First-principles data

Task: estimate the r²SCAN result for tetragonal In5Sc4Sr in P4/mmm, tetragonal.
Answer: average Bader charge of Sr 1.23 e, average Bader charge of Sc 1.34 e and average Bader charge of In -1.31 e

Task: estimate the r²SCAN+rVV10 result for cubic PaRb4S12U3 in Im-3m, cubic.
Answer: average Bader charge of Rb 0.85 e, average Bader charge of Pa 2.33 e, average Bader charge of U 2.17 e and average Bader charge of S -1.02 e

Q: What does r²SCAN give for monoclinic Hf3N6NbZr2 in C2/m, monoclinic?
A: The average Bader charge of Hf is 2.15 e, the average Bader charge of Zr is 1.95 e, the average Bader charge of Nb is 1.44 e and the average Bader charge of N is -1.97 e.

Task: estimate the r²SCAN+rVV10 result for monoclinic GeO4Pt in C2/m, monoclinic.
Answer: average Bader charge of Pt 1.62 e, average Bader charge of Ge 2.43 e and average Bader charge of O -1.01 e

Q: What does r²SCAN give for orthorhombic IrPd2Y3 in Cmmm, orthorhombic?
A: The average Bader charge of Y is 1.67 e, the average Bader charge of Ir is -2.04 e and the average Bader charge of Pd is -1.48 e.

Task: estimate the r²SCAN result for hexagonal B6MoZr2 in P6/mmm, hexagonal.
Answer: average Bader charge of Zr 1.66 e, average Bader charge of Mo 0.92 e and average Bader charge of B -0.70 e

Task: estimate the r²SCAN result for monoclinic CuSi3Y3 in C2/m, monoclinic.
Answer: average Bader charge of Y 1.54 e, average Bader charge of Cu -0.52 e and average Bader charge of Si -1.37 e

Task: estimate the r²SCAN result for orthorhombic B2Rh5Zn in Immm, orthorhombic.
Answer: average Bader charge of Rh -0.17 e, average Bader charge of Zn 0.42 e and average Bader charge of B 0.23 e

Task: estimate the r²SCAN result for CuAu2Zn4 in R-3m.
Answer: average Bader charge of Cu 0.06 e, average Bader charge of Au -0.97 e and average Bader charge of Zn 0.47 e

Q: What does r²SCAN give for LiRuAs in P4/nmm?
A: The average Bader charge of Li is 0.88 e, the average Bader charge of Ru is -0.29 e and the average Bader charge of As is -0.58 e.

Task: estimate the r²SCAN result for HfBe13 in Fm-3c.
Answer: average Bader charge of Hf 1.56 e and average Bader charge of Be -0.12 e

Task: estimate the r²SCAN result for orthorhombic AsLi2NaO4 in Pmn21, orthorhombic.
Answer: average Bader charge of Na 0.88 e, average Bader charge of Li 0.90 e, average Bader charge of As 2.80 e and average Bader charge of O -1.37 e

Task: estimate the r²SCAN result for tetragonal Ba2H5Rh in I4mm, tetragonal.
Answer: average Bader charge of Ba 1.40 e, average Bader charge of Rh -0.39 e and average Bader charge of H -0.48 e

Q: What does r²SCAN give for monoclinic F7LuZr in P21, monoclinic?
A: The average Bader charge of Lu is 2.42 e, the average Bader charge of Zr is 2.91 e and the average Bader charge of F is -0.76 e.

Q: What does r²SCAN give for monoclinic Ca2GeZn2 in C2/m, monoclinic?
A: The average Bader charge of Ca is 1.34 e, the average Bader charge of Zn is -0.68 e and the average Bader charge of Ge is -1.32 e.

Q: What does r²SCAN+U give for cubic CeCr4Cu3O12 in Im-3, cubic?
A: The average Bader charge of Ce is 2.34 e, the average Bader charge of Cu is 1.25 e, the average Bader charge of Cr is 1.93 e and the average Bader charge of O is -1.15 e.

Task: estimate the r²SCAN result for monoclinic GeRhSiY2 in C2/m, monoclinic.
Answer: average Bader charge of Y 1.65 e, average Bader charge of Rh -1.31 e, average Bader charge of Ge -0.62 e and average Bader charge of Si -1.37 e

Q: What does r²SCAN give for hexagonal AgMg6Sn in P-6m2, hexagonal?
A: The average Bader charge of Mg is 1.25 e, the average Bader charge of Ag is -3.90 e and the average Bader charge of Sn is -3.47 e.

Task: estimate the r²SCAN result for CaY3Zr2N6 in C2/m.
Answer: average Bader charge of Ca 1.40 e, average Bader charge of Y 1.90 e, average Bader charge of Zr 2.22 e and average Bader charge of N -1.92 e

Q: What does r²SCAN+U give for orthorhombic Ba4Fe2O11Y2 in Pmc21, orthorhombic?
A: The average Bader charge of Ba is 1.57 e, the average Bader charge of Y is 2.19 e, the average Bader charge of Fe is 1.85 e and the average Bader charge of O is -1.30 e.

Task: estimate the r²SCAN result for orthorhombic Ge2RhTi3 in Immm, orthorhombic.
Answer: average Bader charge of Ti 1.31 e, average Bader charge of Rh -1.31 e and average Bader charge of Ge -1.31 e

Q: What does r²SCAN give for tetragonal BaY2Zn3 in P4/mmm, tetragonal?
A: The average Bader charge of Ba is 1.01 e, the average Bader charge of Y is 1.48 e and the average Bader charge of Zn is -1.32 e.

Q: What does r²SCAN give for Ca3In in P63/mmc?
A: The average Bader charge of In is -2.88 e.

Task: estimate the r²SCAN+rVV10 result for tetragonal AuTe2Zn in I-42d, tetragonal.
Answer: average Bader charge of Zn 0.53 e, average Bader charge of Au -0.24 e and average Bader charge of Te -0.14 e